{"compound": "amorphous Al2O3 film surface with an areal OH density of 7.2/nm²", "system": "dicarbonyl(cyclopentadienyl)(ethyl)ruthenium adsorbed, 1.11 nm² supercell, gas pressure 10 Pa", "method": "transition-state theory on rev-vdW-DF2//r2SCAN+rVV10", "remark": "not checked against measurements; includes a surface proton's move; one patch of a glass that a learned potential made; the slab has a lower form", "log₁₀ of the equilibrium fractional surface coverage of the undissociated molecule at 250 °C, reactions excluded": -7.6}
{"compound": "hexagonal GaN", "system": "Sb incorporated on the N sublattice, total magnetic moment 1 μB for q = +3 and 2 μB for q = +2", "method": "HSE06 hybrid DFT", "remark": "the spin is unsure; a lower electronic state was found; one vibration describes it poorly; such values missed their lab check", "Huang–Rhys factor S for relaxation in charge state +3 from the geometry of charge state +2": 22, "effective phonon frequency ħΩ for charge state +3 in the +3/+2 configuration coordinate diagram [meV]": 27, "Huang–Rhys factor S for relaxation in charge state +2 from the geometry of charge state +3": 62, "effective phonon frequency ħΩ for charge state +2 in the +3/+2 configuration coordinate diagram [meV]": 30, "0 K emission peak width (FWHM) for capture of a CBM electron by the +3 charge state [eV]": 0.41}
{"compound": "CF3CHO adsorbed on Rh(111)", "method": "optB88-vdW//rev-vdW-DF2", "remark": "the same calculation in rev-vdW-DF2 missed its lab check on binding energies", "harmonic Gibbs free energy of adsorption at 10 Pa and 200 °C [eV]": 0.11, "harmonic Gibbs free energy of adsorption at 10 Pa and 300 °C [eV]": 0.40, "harmonic Gibbs free energy of adsorption at 10 Pa and 400 °C [eV]": 0.68}
{"compound": "the aqueous cleavage of the Si-Cl bond of SiCl2(OH)-Cl by HF2⁻", "system": "3 further explicit waters, etchant at 1 mol/L, associative path", "method": "ωB97M-V/SMD//B3LYP-D4", "remark": "this method missed its lab check", "ΔE‡_elec(gas) contribution to ΔG‡ (25 °C) [kJ mol⁻¹]": -99.1, "solvation contribution to the Gibbs free energy of activation (implicit solvent, 25 °C) [kJ mol⁻¹]": 67.1, "ΔZPE‡ at 25 °C [kJ mol⁻¹]": 8.9, "thermal enthalpy contribution to the Gibbs free energy of activation at 25 °C [kJ mol⁻¹]": 0.1, "ΔG‡ − ΔH‡ at 25 °C (entropic term, −TΔS‡) [kJ mol⁻¹]": 53.5}
{"compound": "2nd Si-N scission intermediate (Si nitride model cluster: Si(NH2)3-N(SiH3)2, etchant: NH3, solvent: water)", "system": "3 further explicit waters, etchant at 1 mol/L, associative path; at this point: adduct", "method": "ωB97M-V/SMD//B3LYP-D4", "Wiberg index of the scissile Si–N bond to the leaving group": 0.57, "net atomic charge of the silicon centre from intrinsic atomic orbitals [e]": 1.67, "net atomic charge of the leaving N from IAO population analysis [e]": -1.31, "Wiberg bond index (WBI) for the new Si-O bond": 0.56}
{"compound": "gaseous HfCl(OMe)2⁻", "system": "singlet, anion of: chlorodimethoxohafnium", "method": "ωB97X-D3(BJ)", "interatomic distance d(Hf-Cl) [Å]": 2.436, "distance from central Hf to ligand O [Å]": 1.936, "smallest Cl–Hf–O bond angle [°]": 119, "largest Cl–Hf–O bond angle [°]": 120, "O–Hf–O valence angle [°]": 121}
{"compound": "a 2-atom Ti cluster on Si(111), with one CH3 on each top Si atom", "system": "lowest form found, unreacted with the surface", "method": "HSE06+D3(BJ)//r2SCAN+rVV10", "remark": "the same calculation in r2SCAN+rVV10 missed its lab check; an atom lies within the surface; may include a change of the surface itself; rests on an intact structure that is metastable against reacting with the surface; the program warned about an electronic state; the flat form isn't level", "energy per atom to break the cluster up completely into isolated adatoms on the surface [eV]": -0.57, "adatom detachment energy (one atom, final state an isolated adatom) [eV]": -1.14}
{"compound": "the aqueous cleavage of the Hf-O bond of Hf(OH)3-OSi(OH)3 (a cluster model of a silicate of Hf) by acid hydrolysis with H3O⁺", "system": "3 further explicit waters, etchant at 1 mol/L, hydrolysis", "method": "ωB97M-V/SMD//B3LYP-D4", "remark": "this method missed its lab check; includes the metal's uptake of water; the metal may hold too few waters; forms with a further bridge, which can be much lower, were left out", "Gibbs free energy of the reactant complex relative to the separated reactants at 25 °C [kJ mol⁻¹]": -65.5, "ΔG‡ (Hf–O cleavage, 25 °C, vs. separated reactants) [kJ mol⁻¹]": 1.0, "Gibbs energy ΔG of the post-reactive complex relative to the reactants at infinite separation (25 °C) [kJ mol⁻¹]": -44.3}
{"compound": "unimolecular gas-phase decomposition of Ba(OH) to Ba + OH", "method": "PBE0-D3(BJ)//ωB97X-D3(BJ)", "remark": "not checked against measurements", "bond strength (BDE, 0 K) [eV]": 4.53}
{"compound": "zinc-blende Ge0.5Si0.5", "space_group": "F-43m, no. 216", "system": "Ru incorporated on the Si sublattice, ordered cell, neutral defect", "method": "r2SCAN meta-GGA", "Ru–Ge distance to the 4 nearest Ge neighbors [Å]": 2.38, "Ru–Ge bond-stretching force constant (4 nearest Ge neighbours) [eV/Å²]": 9.9}
{"compound": "β-Si3N4(0001) with 6.0 NH2 and 6.0 NH per nm²", "system": "band of the umbrella of CH3 bonded to Si (2 modes per cell) at the reacting site after the step N-H* + SiMe3(NMe2) → N-SiMe2(NMe2)* + CH4, 1.5 nm² cell", "method": "rev-vdW-DF2", "remark": "such values missed their lab check in r2SCAN+rVV10; the product may have lower forms", "intensity-weighted band center in the harmonic approximation [cm-1]": 1233}
{"compound": "interstitial F in amorphous In-Zn oxide (In:Zn = 2:1)", "system": "at a site where it rests at charge -1 as a fluoride ion, with F bonded to Zn at 1.98 Å, Zn at 1.98 Å, In at 2.46 Å, Fermi level at the conduction band minimum, against ½F2", "method": "HISS", "remark": "a learned potential made the glass; not checked against measurements; one site in one model", "energy required to form the defect in charge state -1 [eV]": -3.32}
{"compound": "D022 Al3Ti", "space_group": "I4/mmm", "method": "r2SCAN+rVV10//rev-vdW-DF2", "ΔfH at T = 298 K within the harmonic approximation [eV/atom]": -0.437}
{"compound": "the reaction Al(CH3)3* + TiBr4* → Al(CH3)3Br* + TiBr3* on Al-terminated γ-TiAl(110)", "method": "harmonic transition-state theory on rev-vdW-DF2", "remark": "this method missed its lab check on barriers; the path may rise further; a much lower path may exist; only an estimate, as no saddle converged", "log₁₀(k1/s⁻¹), forward step, per site with θ = 1 for each adsorbed reactant, T = 200 °C": -15.6, "log₁₀(k1/s⁻¹), forward step, per site with θ = 1 for each adsorbed reactant, T = 300 °C": -10.7, "log₁₀(k1/s⁻¹), forward step, per site with θ = 1 for each adsorbed reactant, T = 400 °C": -7.3, "log10 kb (s⁻¹ per site, unit coverages) at 300 °C": -7.3}
{"compound": "C", "space_group": "Fd-3m", "system": "Zr migration by the interstitial mechanism, path: the lowest for long-range travel, charge 0", "method": "r2SCAN meta-GGA", "remark": "depends on the cell's size; a rival form or path lies close; this method missed its lab check", "migration barrier at a hydrostatic volumetric strain of -1.5% [eV]": 3.295, "migration barrier at a hydrostatic volumetric strain of +1.5% [eV]": 3.371, "Em at -2% biaxial (001) in-plane strain, most favourable orientation [eV]": 2.504, "Em at +2% biaxial (001) in-plane strain, most favourable orientation [eV]": 3.246, "diffusion barrier for the most favourable orientation under uniaxial [110] loading, strain -1% [eV]": 3.264, "diffusion barrier for the most favourable orientation under uniaxial [110] loading, strain +1% [eV]": 3.304}
{"compound": "one Ga atom on suspended single-layer 1T-SnS2 with a closest-spaced pair of V_S, one per face", "system": "in its adsorbed configuration", "method": "r2SCAN+rVV10", "remark": "this method missed its lab check", "distance of the atom from the monolayer mid-plane [Å]": 2.67}
{"compound": "aqueous oxidation of the Ge-Ge bond of GeH3-GeH3 (a cluster model of germanium) by H2O2", "system": "one-step oxidation pathway at c_etchant = 1 M, model with 3 additional explicit H₂O", "method": "ωB97M-V/C-PCM//B3LYP-D4", "remark": "this method missed its lab check", "Gibbs free energy of the reactant complex relative to the separated reactants at 25 °C [kJ mol⁻¹]": 39.1, "Gibbs energy ΔG of the post-reactive complex relative to the reactants at infinite separation (25 °C) [kJ mol⁻¹]": -318.8}
{"compound": "3C-SiC", "space_group": "F-43m", "system": "Sn on Si's site, neutral, 1e20 defects/cm³", "method": "HSE06 (partly with r2SCAN force constants) + T-matrix and Boltzmann transport", "remark": "the same calculation in r2SCAN missed its lab check; may not be converged in the phonon mesh; from a small supercell, whose images affect the defect strongly", "relative reduction in κph (300 K) [%]": 60, "additional thermal resistivity at 300 K [m K/kW]": 2.8}
{"compound": "reaction Ti(NH2)CpCl* → TiCp(NH)Cl* + H* on N/Ti-terminated TiN(100)", "method": "RPBE//rev-vdW-DF2", "activation energy from the adsorbed reactant [eV]": 1.09}
{"compound": "Sc–Ti pair (neutral atoms, isolated)", "system": "pair energy minus the sum of the isolated-atom energies, lowest state found", "method": "scalar-relativistic Hartree-Fock", "remark": "not checked against measurements", "two-body interaction energy at 1.1 Å separation [eV]": 53.17, "two-body interaction energy at 1.2 Å separation [eV]": 35.94, "two-body interaction energy at 1.3 Å separation [eV]": 24.57, "two-body interaction energy at 1.4 Å separation [eV]": 17.09, "two-body interaction energy at 1.5 Å separation [eV]": 12.21, "two-body interaction energy at 1.6 Å separation [eV]": 8.925}
{"compound": "amorphous indium zinc oxide with an atomic In:Zn ratio of 1:1", "system": "O atom (neighbours Zn at 1.98 Å (which has 4 O), In at 2.05 Å (5 O), In at 2.16 Å (6 O)), quenched structure 2, no defects, broadening of 1 eV, energy axis shifted so the ZnO peak matches experiment", "method": "r2SCAN with half a core hole", "remark": "such values missed their lab check; a learned potential made the glass", "X-ray absorption onset E_onset at the O K edge (0.25 Mb criterion) [eV]": 531.14, "O K-edge XAS centroid (528–548 eV) [eV]": 538.11, "O K-edge XANES peak energy (peak 1 of 3) [eV]": 533.8, "hν at the 2nd of 3 O K-edge absorption maxima [eV]": 537.2, "O K-edge XANES peak position (peak 3 of 3) [eV]": 546.8}
{"compound": "Mo", "space_group": "Im-3m", "system": "solute Si on the (110) surface, unreconstructed, with the step along [1-11], on the vicinal (5 4 -1) surface with terraces 11.5 Å wide, one Si per 8.1 Å of step, relative to Si in place of a top-layer Mo atom in the terrace's middle", "method": "DFT (PBEsol)", "remark": "not checked against measurements", "site energy of the solute embedded in the step edge in place of one molybdenum atom [eV]": -0.24, "site energy for substitution of a top-layer Mo atom at the foot of the step [eV]": 0.82, "energy of the adatom site at the step, with the extra Mo atom at its bulk chemical potential [eV]": 0.19, "site energy of the solute adsorbed on the terrace, with a bulk reservoir for the extra molybdenum atom [eV]": 1.00}
{"compound": "the gas-phase dissociation RhMeF2 → RhMeF + F", "method": "ωB97M-V//ωB97X-D3(BJ)", "remark": "not checked against measurements", "bond strength (BDE, 0 K) [eV]": 3.95}
{"compound": "amorphous SiO2 with 4.1 OH per nm²", "system": "reaction O-H* + HfCp(OMe)3 → O-Hf(C5H5)(OMe)2* + MeOH (HfCp(OMe)3 = (cyclopentadienyl)trimethoxohafnium), 1.45 nm² cell, gas at 10 Pa", "method": "transition-state theory on optB88-vdW//r2SCAN+rVV10", "remark": "not checked against measurements; one patch of a glass that a learned potential made; the slab has a lower form", "Ea for desorption of the gaseous product (Arrhenius, 250 °C) [eV]": 0.52, "log10(k_des/s⁻¹) of the gaseous product at 250 °C": 11.9}
{"compound": "TaPbS2", "space_group": "P63/mmc, no. 194", "system": "structure optimized with r2SCAN", "method": "PBEsol + Boltzmann transport with a constant relaxation time", "remark": "the same calculation in r2SCAN missed its lab check on Hall coefficients for a constant mean free path; may not be converged; so anisotropic that a polycrystal's value can lie far from the mean", "normal Hall coefficient at 295 K (low field along a, negative for n-type conduction) [×10⁻¹⁰ m³/C]": 2.52, "ordinary part of the weak-field Hall coefficient at 295 K for H//c (RH < 0 if electron-like) [×10⁻¹⁰ m³/C]": 0.358, "295 K ordinary Hall coeff. (low field, avg. over directions, − for electrons, + for holes) [×10⁻¹⁰ m³/C]": 1.80}
{"compound": "a-In–Ga–Zn–O with cation ratio In:Ga:Zn = 1:2:1", "system": "Ga atom (bonded to 4 O; 3.14 Å from the defect) at interstitial H (charge +1; as a hydroxyl; nearest metals Zn at 2.4 Å, Zn at 2.5 Å, Zn at 2.7 Å, Ga at 3.1 Å and Ga at 3.1 Å)", "method": "r2SCAN meta-GGA", "remark": "such values missed their lab check; a learned potential made the glass", "⁷¹Ga C_Q [MHz]": 35.1, "asymmetry parameter η of the electric field gradient tensor": 0.28}
{"compound": "gaseous Ge(OEt)2", "system": "name: diethoxogermanium", "method": "ωB97X-D3(BJ)", "energy of zero-point vibrations [eV]": 3.858}
{"compound": "2H-AlN", "system": "interstitial Na atom", "method": "DD-RSH-CAM", "remark": "a lower state may be missing; a further charge may be stable; this method missed its lab check", "highest stable charge state [e]": 1, "lowest stable net charge [e]": 0.00}
{"compound": "a-In–Ga–Zn–O with cation ratio In:Ga:Zn = 1:3:2", "system": "O atom (bonded to 2 Ga and 1 Zn; 3.47 Å from the defect) at an O vacancy holding two H (charge +2; as one H on metal and a hydroxyl; the missing O was bonded to 2 Ga and 1 Zn; nearest metals Ga at 1.7 Å, Zn at 1.9 Å, Ga at 2.5 Å, Ga at 3.1 Å and In at 3.5 Å)", "method": "r2SCAN meta-GGA", "remark": "such values missed their lab check; a learned potential made the glass", "¹⁷O quadrupole coupling C_Q (eQV_zz/h) [MHz]": 5.94, "asymmetry parameter η of the electric field gradient tensor": 0.20}
{"compound": "perovskite-type SrTiO3 in which hafnium replaces 1 of the titanium atoms in 4 formula units", "system": "biaxially strained (001) film, ε = +2%, space group P1, pseudo-cubic frame with a ≤ b", "method": "r2SCAN+rVV10", "remark": "not checked against measurements; for one orientation of the dopants; the cell is polar, so this may be a frozen ferroelectric's response; omits the quantum motion that keeps real SrTiO3 non-polar; includes local shifts around the defects", "ionic polarization calculated from formal charges [μC cm⁻²]": 19.9}
{"compound": "fluorine incorporated in place of oxygen in an amorphous oxide of In, Ga and Zn in the atomic ratio 2:1:3", "system": "mean value over the sites", "method": "HSE06 hybrid DFT", "remark": "a learned potential made the glass; not checked against measurements; some of its traps are shallow in r2SCAN, and may ionise in a larger cell", "trap depth Ec − Et (+/−) [eV]": -0.98}
{"compound": "zinc-blende GaAs", "space_group": "F-43m, no. 216", "system": "S incorporated on the As sublattice, charge state +1", "method": "r2SCAN meta-GGA", "S–Ga distance to the 4 nearest Ga neighbors [Å]": 2.49, "S–Ga bond-stretching force constant (4 nearest Ga neighbours) [eV/Å²]": 2.1}